DFT results

HgZn2S3 in P3m1, no. 156 by DFT-PBEsol → lowest optical phonon frequency at Γ (imaginary shown as negative) 31.49 cm^-1
tetragonal GeS2 in I-42d, no. 122 by GW (G₀W₀@PBE) → theoretical band gap 3.80 eV; vs expt.: GeS2 (amorphous, glass): optical gap 3.2 eV (approximate)
YTlSe2 in R-3m, no. 166 by PET-OMAD-S (machine-learned potential) → atomic volume 27.8 Å3/atom
TaMo in P4/nmm, no. 129 by MS2 → atomic volume 16.5 Å3/atom
Al4AsP3 in P-43m, no. 215 by GW (G₀W₀@PBE) → theoretical band gap 1.92 eV
zinc-blende ZnO, +2.25% equibiaxial strain in (001) by PBEsol on HSE06 bands + spin-orbit coupling → isotropically averaged electron mobility μe at 300 K 313.2 cm²/Vs, mean mobility of electrons parallel to the strained plane at T = 300 K 311.1 cm²/Vs, out-of-plane electron mobility at 300 K under in-plane strain 317.5 cm²/Vs; vs expt.: unstrained ZnO (zincite, P63mc): electron mobility 200 cm²/(V s) (lattice mobility)
NbW3 in Pm-3m, no. 221, in the unit cell of NbIr3 by DFT-PBEsol → mean nearest-neighbor separation 2.745 angstrom, mean bond length between the W site and its 12 nearest neighbours 2.745 angstrom
FeAg in P4/mmm, no. 123 by EAM (force field) → atomic volume 15.0 Å3/atom